Computed values

We ran r2SCAN+rVV10 on monoclinic (P21/c) HfO2 with Lu on 12.5% of the cation sites and Ta on 12.5% of the cation sites (stress-free, one quasi-random Hf24Lu4Ta4O64 cell) and found that its one third of the trace of the static dielectric tensor at fixed strain is 18.1, its minimum principal value of the static relative permittivity tensor at fixed strain is 14.7, its second-largest principal static permittivity at constant strain is 18.9 and its maximum principal value of the clamped static dielectric tensor (constant strain) is 20.7. When a C atom (in a molecule with no bond to the surface; bonded to 3 H and Si; one of 3 alike) of intact adsorbed SiMe3(OEt) on amorphous SiO2 with 4.1 OH per nm² (coverage 0.69 per nm²) is calculated with PBEsol ΔSCF on r2SCAN+rVV10 geometries (remark: not checked against measurements; one small patch, and a learned potential made the glass; the surface is metastable, as it has a lower form), the core-level C 1s binding-energy shift (relative to C bonded to 3 H and Si in gaseous SiMe3(OEt)) is -0.36 eV. We ran B2GP-PLYP-D3(BJ)//ωB97X-D3(BJ) on the gas-phase dissociative ionization e⁻ + TMDSO → CH3SiH(O)CH3 + SiHMe2⁺ + 2 e⁻ (parent molecule: 1,1,3,3-tetramethyldisiloxane) (remark: not checked against measurements) and found that its thermochemical reaction threshold ΔE(0 K) is 12.45 eV. When polar o-phase Hf0.5Zr0.5O2 (Pca2_1) doped with Sc on 6.25% of cation sites, with 1.56% of the O sites vacant for charge compensation and a further 3.12% vacant uncompensated (stress-free, one quasi-random Hf15Zr15Sc2O61 cell, single domain, axis 1 the long one and 3 along the polarization as counted from fluorite) is calculated with hybrid DFT (HSE06) (remark: not checked against measurements), the stiffness coefficient C44 is 85 GPa, the stiffness coefficient C55 is 77 GPa and the stiffness coefficient C66 is 113 GPa. We ran HSE06-D3(BJ)//r2SCAN+rVV10 on bis(cyclopentadienyl)dimethylhafnium adsorbed on a full inhibitor layer of trimethoxy(propyl)silane (bound by Si(nPr)(OMe)3 + H* → SiC5H13O2* + CH4O; 2.5 per nm²), less one molecule per cell, on a-HfO2 slab with 6.7 surface OH per nm² (1.19 nm² cell) (remark: not checked against measurements; one patch of a glass that a learned potential made) and found that its molecular ΔE_ads (negative for binding) is -1.15 eV. We ran DFT (r2SCAN) on Sn impurity at the Sigma 3 (111) symmetric tilt boundary about [1-10] in bcc Mo (substituting on the most compressed Mo site, one solute atom per 0.69 nm²) (remark: this method missed its lab check) and found that its solute segregation energy, referenced to a substitutional site in bulk Mo (negative values favour segregation) is -0.22 eV. We ran harmonic transition-state theory on r2SCAN+rVV10//rev-vdW-DF2 on cyclo[C(CH2CH3)(SiCl3)CHCHCHCH](ads) → cyclo[C(CH2CH3)(SiCl2)CHCHCHCH](ads) + Cl(ads) over Si-terminated NiSi2 (111) (remark: the same calculation in rev-vdW-DF2 missed its lab check on barriers) and found that its log10(kf/s⁻¹) at 200 °C is -1.3, its log10(kf/s⁻¹) at 300 °C is 1.3, its log10(kf/s⁻¹) at 400 °C is 3.1, its base-10 logarithm of the per-site reverse rate constant in s⁻¹ at 300 °C and unit coverages is -7.6 and its log10 of the reactive sticking coefficient at 300 °C is -8.9. We ran r2SCAN+rVV10 on a 5-atom Ir cluster on bare TiN(111), ending in Ti (lowest form found, unreacted with the surface) (remark: this method missed its lab check; a larger cell may hold a lower, longer shape; the slab's magnetism may be an artefact) and found that its energy per atom relative to the bulk metal is -0.46 eV, its Eb/n relative to isolated gas-phase atoms (positive = bound) is 8.04 eV and its dissociation energy into adsorbed 3-atom and 2-atom clusters is 0.52 eV. We ran transition-state theory on r2SCAN+rVV10 on the reaction Ru(EtCp)(NC4H4) → C11H12NRu* + H* (by C-H scission; Ru(EtCp)(NC4H4) = (ethylcyclopentadienyl)(pyrrolyl)ruthenium) on clean (0001) facet of Co (0.84 nm² cell, gas at 10 Pa) (remark: this method missed its lab check on sticking probabilities; a higher saddle may lie on the way; crowded by its periodic images; the adsorbed molecule has a nearly broken bond; with estimated vibrations) and found that its Arrhenius activation energy of the reaction from the adsorbed state at 250 °C is 1.32 eV, its log10(ν / s⁻¹) of the reaction out of the adsorbed state at 250 °C is 13.8 and its log10 of the rate constant from the adsorbed state in s⁻¹ at 250 °C is 1.1. We ran DFT (r2SCAN) on amorphous indium gallium zinc oxide (In:Ga:Zn = 2:1:2 in atomic ratio) with interstitial hydrogen (charge -1, as a hydroxyl whose O is bonded to Ga at 1.90 Å, Zn at 2.06 Å, Zn at 2.24 Å, with the next O 1.57 Å from H) (remark: a learned potential made the glass; this method's wavenumbers just missed their lab check) and found that its harmonic O–H stretch wavenumber is 2861 cm⁻¹, its O–H bond distance is 1.008 Å and its Bader charge of H is 0.62 e. We ran r2SCAN+rVV10//rev-vdW-DF2 on WOI3 [Pnnm] (remark: not checked against measurements; open d shells are described poorly without a U) and found that its harmonic free energy of formation at 200 °C from solid W and O2 gas at 1 bar and I2 gas at 1 bar is -0.677 eV atom⁻¹, its harmonic free energy of formation at 300 °C from solid W and O2 gas at 1 bar and I2 gas at 1 bar is -0.612 eV atom⁻¹ and its harmonic free energy of formation at 400 °C from solid W and O2 gas at 1 bar and I2 gas at 1 bar is -0.548 eV atom⁻¹. We ran LC-ωPBE-D3(BJ)/SMD//B3LYP-D4 on the aqueous cleavage of the Si-O bond of Si(OH)2-O in the ring Si(OH)2O(Si(OH)2O)3 (a cluster model of SiO2) by acid hydrolysis with H3O⁺ (3 further explicit waters, etchant at 1 mol/L, associative path) (remark: this method missed its lab check; the change with temperature is unreliable; probably too high, as the hydronium must stay beside the bond) and found that its log10 k (Eyring, per bond, k in s⁻¹, 80 °C, 1 M etchant) is -2.0 and its log10 k (Eyring, per bond, k in s⁻¹, 160 °C, 1 M etchant) is -1.3. When an As_O center in corundum (Al2O3) (in its lowest form at each charge) is calculated with DD-r2SCAN (remark: not checked against measurements), the defect relaxation volume in charge state +1 at EF = E_VBM is 19.0 Å³, the relaxation volume of the defect with charge +1, electron chemical potential at the CBM is 27.1 Å³, the gradient of formation energy against tensile biaxial strain, (001) plane, charge +1, p-type limit (EF at VBM) is -530 meV/%, the rate of change of the formation energy with uniaxial-stress tensile strain along [100], q = +1, Fermi energy at the valence band edge, lowest value over orientations is -237 meV/% and the formation energy change per unit tensile strain under [100] uniaxial stress, highest value over orientations, q = +1, EF at the valence band maximum is -92 meV/%. We ran DFT (r2SCAN) on a Ga atom (bonded to 4 O; 3.76 Å from the defect) at an O vacancy (charge +2; the missing O was bonded to 2 In and 1 Ga; nearest metals Ga at 2.0 Å, In at 2.4 Å, Zn at 2.8 Å, Ga at 2.8 Å and In at 2.8 Å) in amorphous InGaZnO4 of low density (4.75 g/cm³) (remark: such values missed their lab check; a learned potential made the glass; includes a lasting rearrangement of the glass) and found that its nuclear quadrupole coupling constant C_Q of ⁷¹Ga is 19.6 MHz and its quadrupolar asymmetry parameter ηQ is 0.31. We ran ωB97M-V/SMD//B3LYP-D4 on the breaking of the Si-O bond in a cluster model of SiO2, Si(OH)3-OSi(OH)3, on reaction with HF in the aqueous phase (3 further explicit waters, etchant at 1 mol/L, associative path) (remark: this method missed its lab check; the change with temperature is unreliable) and found that its maximum Gibbs energy rise from the reactants or any minimum to a later transition state at 80 °C is 70.4 kJ/mol and its log10 k (Eyring, per bond, k in s⁻¹, 80 °C, 1 M etchant) is 2.4. We ran DFT (r2SCAN) on Ru_i in amorphous HfO2 (charge 0, mean over cells' lowest sites) (remark: a learned potential made the glass) and found that its Bader charge of Ru is 0.27 e and its total magnetic moment is 0 μ_B. When the coordination of the C6H5O7³⁻ ligand to [Pb(H2O)6]²⁺ that forms [Pb(C6H5O7)(H2O)2]⁻ and liberates 4 H2O under aqueous conditions (ligand, in any protonation state: citrate) is calculated with PBE0-D3(BJ)/SMD//B3LYP-D4 with no outer waters (remark: the same calculation in ωB97M-V/SMD missed its lab check; the method's mean absolute error on like measurements is 8.8 log units), the binding constant expressed as log10 K at 25 °C is 21.2. We ran HSE06 on r2SCAN+rVV10 geometries on a proton bound to O at the 180° domain wall on (11-20) in R3c LiNbO3 (the Y wall, charge +1, defect at (0.625, 0.875, 0.25) of the non-polar parent's rhombohedral cell, one defect per 82 Å² of wall) (remark: not checked against measurements; uncorrected for its images' field, which can attract the wall) and found that its energy of attraction between the defect and the domain wall (negative if they repel) is 0.105 eV and its absolute domain-to-domain energy difference of the defect is 0.017 eV. When amorphous indium gallium zinc oxide (In:Ga:Zn = 4:2:3 in atomic ratio) with interstitial hydrogen (charge +1, as a hydroxyl whose O is bonded to In at 2.17 Å, In at 2.32 Å, In at 2.34 Å, with the next O 1.89 Å from H) is calculated with DFT (r2SCAN) (remark: a learned potential made the glass; this method's wavenumbers just missed their lab check), the harmonic O–H stretch wavenumber is 3513 cm⁻¹, the O–H bond distance is 0.974 Å and the Bader charge of H is 0.59 e. When gaseous ReO3(NEtMe) is calculated with PBE0-D3(BJ), the permanent dipole moment is 5.28 D, the energy of the highest-lying occupied molecular orbital is -7.82 eV, the calculated H-L gap is 5.28 eV, the ZPE is 317.4 kJ/mol, the S°_298 is 426 J/(mol K) and the harmonic vibrational frequency of the most intense IR band is 1006 cm⁻¹. We ran r2SCAN + Boltzmann transport with a constant mean free path on Zr2Ni2In [P4/mbm] (r2SCAN structure) (remark: this method missed its lab check; so anisotropic that a polycrystal's value can lie far from the mean) and found that its low-field Hall coefficient R0 for H ∥ a at T = 295 K is 1.20 ×10⁻¹⁰ m³/C, its low-field ordinary RH (295 K, H ∥ c) is 8.65 ×10⁻¹⁰ m³/C and its ordinary Hall effect (OHE) coefficient averaged over orientations at 295 K (weak field, negative for electrons) is 3.68 ×10⁻¹⁰ m³/C. We ran LDA on r2SCAN geometries on slip by 1/2[11-1] on the (112) plane in AlIr [Pm-3m] (remark: not checked against measurements) and found that its γ-surface energy at the full slip vector, atoms relaxed only perpendicular to the slip plane is 1624 mJ/m². We ran ωB97M-V//r2SCAN+rVV10 on the etch step (*Si)2SiCl2 + Cl2(g) → (*Si)SiCl3 + *SiCl (Cl2 breaking the Si-Si back bond; once the site has reacted with 1 HCl) on Si(111), with one H on each top Si atom (1.15 nm² cell) (remark: not checked against measurements) and found that its adsorption energy E_ads prior to reaction, with negative values for exothermic adsorption is -0.20 eV and its energy of reaction at the most stable site found, referenced to the separated reactants is -2.15 eV. When an unsupported (001) nanosheet comprising 6 cationic layers of orthorhombic Pca21-Hf0.5Zr0.5O2 (polar axis c, Hf and Zr in alternate planes, with 1 × (O replaced by N on the positive face and H⁺ added on the negative face) per 26 Å² cell) is calculated with PBEsol on r2SCAN+rVV10 geometries (remark: not checked against measurements; sensitive to the arrangement of H), the vacuum level (VL) offset of the +P face with respect to the −P face is 1.46 eV. We ran rev-vdW-DF2//r2SCAN+rVV10 on tetrakis(dimethylamido)hafnium adsorbed on a full inhibitor layer of methanesulfonic acid (bound by MeSO3H → CH3SO3* + ½ H2; 6.1 per nm²) on clean (110) facet of W (1.48 nm² cell) (remark: not checked against measurements) and found that its molecular ΔE_ads (negative for binding) is -0.65 eV. We ran hybrid DFT (HSE06) on a Ta_Hf center in 1T-HfS2 [P-3m1] (remark: spin-orbit coupling matters here, and is left out; less sure for a partly filled d or f shell; a charge may not be stable; this method missed its lab check) and found that its trap level Et − Ev (0/+) is 1.48 eV, its trap depth Ec − Et (0/+) is 0.35 eV, its trap level Et − Ev (-/0) is 1.71 eV and its trap depth Ec − Et (-/0) is 0.13 eV. We ran r2SCAN+rVV10 on rescaled rev-vdW-DF2 geometries on Hf in place of one Si atom in the top plane of the Ru/Si-terminated CsCl-type RuSi(110) surface (remark: the same calculation in rev-vdW-DF2 missed its lab check on pure metals) and found that its substitution energy of Hf for Si relative to bulk Hf and bulk Si is -0.71 eV and its energy of the impurity at this site relative to the same kind of site 4.2 Å deep (negative means more stable here) is -0.26 eV. We ran r2SCAN+rVV10 on Mg-doped monoclinic Hf0.5Zr0.5O2 (P21/c) with Mg on 6.25% of cation sites and charge-compensating vacancies on 3.12% of O sites (stress-free, one quasi-random Hf15Zr15Mg2O62 cell) (remark: not checked against measurements) and found that its pseudocubic short-axis length is 5.124 Å, its intermediate pseudocubic lattice parameter is 5.163 Å and its long-axis lattice parameter of the pseudocubic cell is 5.291 Å. We ran ωB97M-V/SMD//B3LYP-D4 with 12 explicit outer waters and a learned potential's vibrations on the aqueous conversion of [Ti(H3SiO4)(OH)3(H2O)2] (octahedral, singlet, ligand bound by 1 O, protonated at O ×3) to [Ti(H3SiO4)(OH)3(H2O)] (trigonal bipyramidal, singlet, ligand bound by 1 O, protonated at O ×3) (balanced by liquid water; ligand, in any protonation state: silicate) (remark: not checked against measurements; unsure by about 10 kJ/mol) and found that its standard Gibbs free energy change at 25 °C is 2.0 kJ/mol. When a Cr_Zr center in O2Zr [Pca2_1] is calculated with G0W0 from r2SCAN + r2SCAN relaxation energies (remark: less sure for a partly filled d or f shell; the host's gap may be too narrow; not converged with the cell's size; not checked against measurements), the trap level Et − Ev (+/2+) is 0.89 eV. When a Ga atom (bonded to 4 O; 2.82 Å from the defect) at an O vacancy (charge +2; the missing O was bonded to 1 In and 3 Ga; nearest metals In at 2.0 Å, Ga at 2.2 Å, Ga at 2.4 Å, Ga at 2.8 Å and Ga at 3.3 Å) in amorphous In-Ga oxide (In:Ga = 1:5) is calculated with DFT (r2SCAN) (remark: such values missed their lab check; a learned potential made the glass; includes a lasting rearrangement of the glass; the sign means little, as η is near 1), the nuclear quadrupole coupling constant C_Q of ⁷¹Ga is -11.7 MHz and the quadrupolar asymmetry parameter ηQ is 0.94. We ran ωB97M-V//ωB97X-D3(BJ) on the gas-phase dissociative electron attachment e⁻ + RuCl2 → RuCl⁻ + Cl (remark: not checked against measurements) and found that its thermochemical reaction threshold ΔE(0 K) is 2.57 eV.